Computed values

According to rev-vdW-DF2, Al substituting for Ge in WGeSi in I4mm (1 in 9) (remark: doubtful: it includes the strain energy of another functional's geometry) has a substitution energy of -0.87 eV.
According to PET-MAD-S 1.6 (machine-learned potential), niobium on the titanium site (Nb_Ti) in Al₂TiHf₃C₂ in No. 156 (1/4 substitution) has a substitution energy of 0.20 eV.
At the PET-OMat-S (machine-learned potential) level, zirconium on the tantalum site (Zr_Ta) in TaSi₂ in No. 151 (1/9 substitution) shows a substitution energy of -0.04 eV.
According to PBE, nickel on the chromium site (Ni_Cr) in CrSr₃N₃ in No. 176 (1/4 substitution) has a substitution energy of 2.50 eV.
According to PW91, antimony on the zirconium site (Sb_Zr) in ZrTiBa₂O₆ in No. 225 (1/4 substitution) (remark: doubtful: it includes the strain energy of another functional's geometry) has a substitution energy of 8.11 eV.
According to PET-OMat-S (machine-learned potential), germanium on the aluminum site (Ge_Al) in AlGaP₂ in No. 160 (1/7 substitution) has a substitution energy of 0.86 eV.
At the SevenNet-0 (machine-learned potential) level, chlorine on the sulfur site (Cl_S) (site 2 of 2) in Zn₃SSeTe in No. 156 (1/6 substitution) shows a substitution energy of -0.05 eV.
At the PET-OMat-S (machine-learned potential) level, indium on the lead site (In_Pb) in ZnPbS₂ in No. 166 ((0001) biaxial strain ε_∥ = -4.5% (ordered-cell indexing), 1 of 8 sublattice sites) (remark: doubtful: it includes the strain energy of another functional's geometry) shows a substitution energy of -0.60 eV.
At the SevenNet-0 (machine-learned potential) level, nitrogen on the oxygen site (N_O) in SnOS in No. 198 (1/16 substitution) shows a substitution energy of 3.41 eV.
At the r2SCAN level, bismuth on the silicon site (Bi_Si) in willemite-II Si₃N₄ (1/12 substitution) (remark: doubtful) shows a substitution energy of 7.32 eV.
According to LDA, iridium on the ruthenium site (Ir_Ru) in Ga₄CuRu in No. 47 (1/4 substitution) has a substitution energy of -0.45 eV.
According to LDA, tin on the tantalum site (Sn_Ta) in Ti₃TaSi₄ in No. 47 (1/4 substitution) (remark: doubtful: it includes the strain energy of another functional's geometry) has a substitution energy of 1.82 eV.
At the PW91 level, nitrogen on the oxygen site (N_O) (3-fold site) in GaInO₃ in No. 194 (1/18 substitution) (remark: doubtful: it includes the strain energy of another functional's geometry) shows a substitution energy of 3.82 eV.
According to LDA, arsenic on the tin site (As_Sn) (next to 2 Si and 2 Sn) in Si₄GeSn₃ in No. 3 (1/12 substitution) has a substitution energy of 0.05 eV.
At the PBEsol level, silicon on the aluminum site (Si_Al) in AlInTi₆C₂ in No. 123 (1/4 substitution) shows a substitution energy of -0.36 eV.
At the LDA level, fluorine on the oxygen site (F_O) in rutile-type SiO₂ (1/16 substitution) (remark: doubtful: it includes the strain energy of another functional's geometry) shows a substitution energy of 4.91 eV.
At the PBEsol level, Ge substituting for Al (site 2 of 4) in GaAl2N3 in Cm (1 in 8) (remark: doubtful: it includes the strain energy of another functional's geometry) shows a substitution energy of 4.54 eV.
At the rev-vdW-DF2 level, arsenic on the selenium site (As_Se) (next to 3 Nb) in NbVSe₂S₂ in No. 156 (1/8 substitution) shows a substitution energy of 1.09 eV.
At the r2SCAN level, iodine on the sulfur site (I_S) (next to 2 Cd and 4 Mg) in CdMgS₂ in No. 123 (1/16 substitution) shows a substitution energy of 1.85 eV.
At the PBEsol level, molybdenum on the tungsten site (Mo_W) in tetragonal WSi₂ (1/9 substitution) shows a substitution energy of -0.48 eV.
At the LDA level, indium on the cadmium site (In_Cd) in ZnCd₃S₄ in No. 215 (1/12 substitution) shows a substitution energy of 0.90 eV.
According to PBE, oxygen on the nitrogen site (O_N) in Ga₄NPAs₂ in No. 82 (1/4 substitution) (remark: doubtful: it includes the strain energy of another functional's geometry) has a substitution energy of -1.71 eV.
According to vdW-DF-C09, bismuth on the magnesium site (Bi_Mg) in ZnMgCl₄ in No. 12 (at +1.6% equibiaxial strain parallel to the (100) plane ({0001} in the hexagonal setting), 1 of every 6 replaced) (remark: doubtful: it includes the strain energy of another functional's geometry) has a substitution energy of 5.05 eV.
At the r2SCAN+D3(BJ) level, phosphorus on the sulfur site (P_S) (site 1 of 3) in MoWS₃Te in No. 156 (1/12 substitution) shows a substitution energy of 1.60 eV.